r2SCAN gives Hf grain-boundary diffusion in fcc Rh along the Σ5 (310)[001] symmetric tilt boundary (remark: this method missed its lab check) an activation energy Q for diffusion parallel to [001], incl. any defect formation of 2.27 eV.
r2SCAN+rVV10 predicts that a zinc substitutional on molybdenum (ZnMo) in 2H-molybdenum ditelluride (remark: the spin is unsure) has a N_unpaired (q = +2) of 2, a N_unpaired (q = -2) of 2, a local magnetic moment on the Zn atom in charge state +2, within its PAW sphere of 0.02 Bohr magnetons and a local magnetic moment on the Zn atom in charge state -2, within its PAW sphere of 0.01 Bohr magnetons.
r2SCAN+rVV10 predicts that polar orthorhombic ZrO2 (space group Pca2₁) ((101) orientation, -2% biaxial strain, uniform P reversal, polar ↔ spacer layer exchange) (remark: this method missed its lab check; real films switch at far lower fields) has an intrinsic coercive field from the maximum slope of the switching path, forward of 8.8 MV/cm and an ideal coercive field from the steepest point of the switching energy profile, backward of 8.8 MV/cm.
r2SCAN predicts that Ta-site Be in amorphous Cu50Ta50 (arithmetic mean over sites) (remark: not checked against measurements; a learned potential made the glass; only 2 sites gave a value; sites were chosen for an easy hop of the host's atom) has an E_bind to an adjacent Ta vacancy (> 0 for attraction) of -0.38 eV and an energy barrier for hopping into an adjacent Ta vacancy of 0.33 eV.
r2SCAN molecular dynamics gives a recoiling N atom in BN (hexagonal BN structure, bonded to 3 B, 192-atom cell at 0 K, at r2SCAN+rVV10's lattice, kicked about 3° off [10-10], 57° from pointing at a bonded neighbour, on a line that passes 0.1 Å from the B atom 2.9 Å ahead, one trajectory after a recoil of 32.6 eV) a PKA kinetic energy at t = 2.66 fs of 27.16 eV, a PKA kinetic energy at t = 3.75 fs of 23.77 eV, a PKA kinetic energy at t = 5.5 fs of 18.30 eV, a PKA kinetic energy at t = 8.15 fs of 9.84 eV, a PKA kinetic energy at t = 11.54 fs of 3.53 eV and a PKA kinetic energy at t = 18.65 fs of 2.89 eV.
r2SCAN gives an O atom (bonded to 1 In and 2 Zn; 2.86 Å from the defect) at interstitial H (charge -1; as H on metal; nearest metals Zn at 1.7 Å, In at 1.8 Å, Zn at 2.7 Å, Zn at 2.8 Å and Zn at 3.0 Å) in amorphous phase of In-Ga-Zn-O with 2:1:3 cation stoichiometry (remark: not checked against measurements; a learned potential made the glass; usually not the lowest form at this charge; includes a lasting rearrangement of the glass; without the cell's charged background, about 0.2 eV higher per unit of positive charge; with the core hole its sign may differ) an initial-state chemical shift of the O 1s binding energy from its mean in the defect-free film of -0.55 eV and an O 1s binding energy shift without final-state effects, relative to the same atom in the absence of the defect of -0.22 eV.
binary-encounter-Bethe (BEB) theory on G0W0 levels//ωB97X-D3(BJ) predicts that gaseous PH(OH) (name: hydrido(hydroxo)phosphorus) (remark: not checked against measurements) has an electron-impact total ionization cross section (TICS) at 70 eV of 6.01 Å², an electron-impact total ionization cross section (TICS) at 100 eV of 5.81 Å², an electron-impact total ionization cross section (TICS) at 200 eV of 4.58 Å², an electron-impact total ionization cross section (TICS) at 500 eV of 2.68 Å² and an electron-impact total ionization cross section (TICS) at 1000 eV of 1.62 Å².
optB88-vdW//rev-vdW-DF2 predicts that CH3OH* + I* → CH3O* + HI* on Mo(110) (5.3 I/nm² precoverage) (surface cell area 1.12 nm²) (remark: the same calculation in rev-vdW-DF2 missed its lab check on clean surfaces' barriers; the layer rearranges into a higher form than its reference, and a lower one may exist) has an ETS − EIS, with the reactants adsorbed separately as the initial state of 1.31 eV, an activation energy of the reverse reaction from the separately adsorbed products of 0.71 eV and a ΔΔE_TS (covered − clean, each vs. gas phase) of 1.13 eV.
HSE06 gives C_Si near the 4H-SiC(1-100)/SiO2 interface (d = 1.3 Å into 4H-SiC (interface 2), bonds to 3 C + 1 O) (remark: one site in one model; includes a wider rearrangement of the stack; its rebonding leaves an atom further out short of a bond; this method missed its lab check) an effective correlation energy U (negative for negative-U behavior), charge state +1 of 0.75 eV.
HISS gives interstitially incorporated C close to where the Al2O3 film meets the 4H-SiC(0001) substrate (1.0 Å into the amorphous Al2O3 from interface 1, the Si face, (0001), of 4H-SiC against Al2O3, bonded to 1 O + 1 Si at charge +2, bonded to 1 Al + 1 H + 1 O + 1 Si at charge -2) (remark: one site in one model; includes a wider rearrangement of the stack; the defect moves or rebonds away from this site; the same calculation in HSE06 missed its lab check) a 0/-1 CTL referenced to the 4H-SiC VBM of 2.47 eV.
r2SCAN on HSE06 geometries predicts that a nitrogen substitutional on carbon paired with a titanium substitutional on silicon (NC–TiSi) in 4H-silicon carbide (4H phase, S = 1/2 center at the C h site and Si k site, net charge 0 e, local symmetry close to Cs) has a total net spin on carbon atoms of 0.05 electrons, a total net spin on nitrogen atoms of 0.03 electrons, a total net spin on silicon atoms of 0.12 electrons and a total net spin on titanium atoms of 0.79 electrons.
HSE06 gives a carbon substitutional on nitrogen paired with a calcium substitutional on aluminum (CN–CaAl) in wurtzite aluminum nitride in P6_3mc (charge -1, spin 1/2, about C3v symmetry, nucleus: Ca with 3 N at 2.19 to 2.20 Å and 1 C at 2.25 Å, part of the defect, 2.25 Å from the atom with the most spin) (remark: the isotropic part lacks core polarization) an isotropic ⁴³Ca hyperfine coupling a of -62.0 MHz and an anisotropic ⁴³Ca hyperfine constant b (A∥ = a + 2b) of -8.17 MHz.
HISS predicts that a Si dangling bond (backed by two Si and one O) with added SH near the interface of SiO2 on Si0.75Ge0.25(001) strained to Si (0.8 Å into the Si0.75Ge0.25 from interface 2) (remark: one site in one model; the site was built around H, so may be tight; a lower structure may be missing; not checked against measurements) has a passivation reaction energy (negative if exothermic) exchanging atoms with orthorhombic S8 and H2 molecules (Fermi level at mid-gap of Si0.75Ge0.25) of -0.16 eV and a defect passivation reaction energy from H2S evolving 1/2 H2, exothermic negative, EF at midgap of Si0.75Ge0.25 of 0.33 eV.
PBEsol on r2SCAN geometries predicts that Ni-site Ta in amorphous Ni60Nb40 (arithmetic mean over sites) (remark: not checked against measurements; a learned potential made the glass; only 2 sites gave a value) has a substitution energy relative to bulk Ta and bulk Ni of 1.05 eV.
HSE06 (relaxed in HSE06) gives a substitutional fluorine impurity (F_O) in an amorphous oxide of Ga and Zn in the atomic ratio 5:1 (on a threefold O site with Ga (1.84, 1.86 Å) and Zn (2.03 Å) neighbors in the defect-free host, Fermi energy at the conduction band edge, with respect to ½F2 and ½O2) (remark: a learned potential made the glass; not checked against measurements; one site in one model; the ion has left its site, so it's more like an interstitial near a neutral vacancy) a ΔEf (charge -1) of -0.04 eV.
LAK on r2SCAN geometries predicts that an In atom (with a share of the trapped electrons; neighbours O at 2.22, 2.31, 2.32 and 2.45 Å; nearest metal In at 2.84 Å; 3.53 Å from the defect) at interstitial H (charge -1; as a hydroxyl; nearest metals Zn at 2.7 Å, In at 2.7 Å, In at 3.1 Å, Zn at 3.2 Å and Ga at 3.3 Å) in amorphous phase of In-Ga-Zn-O with 1:4:1 cation stoichiometry (remark: such values missed their lab check, which had only other elements; a learned potential made the glass; metals trap two of the electrons, and in HSE06 such forms are almost never as stable as charge +1) has an indium-115 quadrupolar coupling C_Q of -339 MHz and an asymmetry parameter of the nuclear quadrupole interaction of 0.52.
PBE0-D4//rev-vdW-DF2 gives gaseous In2(C5H10N)2(Me)4 in the saturated vapor over solid In2(C5H10N)2(Me)4 (C5H10N has SMILES [NH-]C1CCCC1) (molecular crystal, space group P21, hypothetical packing copied from the Al analogue) (remark: the same calculation in rev-vdW-DF2 missed its lab check on differences between like compounds; melting and decomposition are ignored; this method overstates metal-organics' vapor pressures, on average over tenfold; the real compound may be bridged, and far less volatile) a mole fraction in the saturated vapor at a total pressure of 1 Torr of 1.
r2SCAN gives P_Mo at the coincidence interface of tetragonal MoSi2(110) with TiN(001) (site of lowest segregation energy, one solute atom per 1.06 nm², near-coincidence match of 6:12 surface cells, in-plane rotation 1.7°, misfit accommodated by straining TiN 2.7% and -3.8%) (remark: an idealized interface, with no sites tried inside the TiN) a nearest Si neighbor distance of the P solute of 2.31 Å, a nearest Mo neighbor distance of the P solute of 2.65 Å, a nearest Ti neighbor distance of the P solute of 2.71 Å, a nearest N neighbor distance of the P solute of 3.14 Å, a Bader charge of the P solute of -1.24 e and an atomic volume of the P solute (Voronoi) of 16.0 Å^3.
ωB97M-V/SMD//B3LYP-D4 predicts that H3PO4-induced splitting of Y(OH)2(H2O)-OY(OH)2(H2O) (Y2O3 model cluster) at its Y–O bond under aqueous conditions (3 added explicit waters, c(etchant) = 1 mol/L, via initial addition of the new group to the metal) (remark: this method missed its lab check; includes the metal's uptake of water; the metal may hold too few waters; forms with a further bridge, which can be much lower, were left out) has a G(reactant complex) − G(separated reactants) at 25 °C of -139.6 kJ/mol, a Gibbs energy of activation Δ‡G for TS1 measured from the isolated reactants (formation of the Y-O bond, 25 °C) of -131.6 kJ/mol, a free energy of intermediate 1 (bond not yet cleaved, new ligand other than water bound to the metal) at 25 °C with respect to the separated reactants of -175.8 kJ/mol and a Gibbs free energy of the product complex relative to the separated reactants at 25 °C of -145.5 kJ/mol.
r2SCAN predicts that Hf0.5Zr0.5O2 (polar orthorhombic, No. 29) doped with La on 6.25% of cation sites and H on 3.12% of anion sites (σ = 0, Hf15Zr15La2O62H2 SQS (one configuration), lowest path found for P reversal of 32 f.u., no constraint on the path) (remark: not checked against measurements) has an activation barrier for ferroelectric switching of 44.4 meV per formula unit.
HSE06 band edges on the r2SCAN+rVV10 line-up predicts that (111)-oriented polar orthorhombic ZrO2 (space group Pca2_1) between short-circuited (0001)-oriented ruthenium electrodes (6 cation planes thick, hcp Ru strained to fit the film, abrupt single-domain model, polarization counted from cubic fluorite, with 1/2 O added and 1/2 H added for each outermost cation at its top interface, polarized away from the top interface) (remark: this method missed its lab check) has a conduction-band offset from the electrode Fermi level (P away from the interface) of 2.39 eV, an electron injection barrier at the electrode to which the polarization points of 2.32 eV, a p-type SBH (polarization away from the interface) of 3.13 eV and a p-type SBH (polarization into the interface) of 3.21 eV.
r2SCAN-D4//ωB97X-D3(BJ) predicts that the gas-phase ion-pair formation e⁻ + SnMe3(NiPr2) → SnMe2(NiPr2)⁺ + CH3⁻ + e⁻ (remark: not checked against measurements) has a thermodynamic threshold energy at 0 K of 8.48 eV.
LC-ωPBE-D3(BJ)/SMD//B3LYP-D4 predicts that the aqueous WO2(OH)-OWO2OH + F⁻ reaction (W–O cleavage, WO3 cluster model) (1 explicit waters added, 1 mol/L etchant, incoming group attaches to the metal first) (remark: this method missed its lab check; the change with temperature is unreliable; rough, as its top isn't a saddle; the metal has fewer neighbors than in many solids, so may react far more easily than its film; the metal may hold too few waters; with so few waters the barrier may be far off; ωB97M-V's barriers on metals are below measured ones; forms with a further bridge, which can be much lower, were left out) has a base-10 logarithm of the per-bond Eyring rate in s⁻¹ at 80 °C and an etchant concentration of 1 mol L⁻¹ of 7.1.
rev-vdW-DF2 predicts that Al(CH3)2 adsorbed on Al-terminated Al3Ta(110) precovered with 17.2 F per nm² (1.4 nm² cell) (remark: this method missed its lab check on clean surfaces; the surface itself rearranges; the layer rearranges into a lower form than its reference; may include a further rebuilding of the surface; the layer is metastable; it binds differently on the clean surface) has a ΔE_ads relative to the clean surface (positive = weaker adsorption) of -0.60 eV.